Computed values

## TaWSSe3 (P3m1), +2.25% biaxial strain in the (0001) plane, other dimensions held
DFT (LDA) results
density of states within about 0.2 eV of the Fermi energy: 0.443 states/eV per atom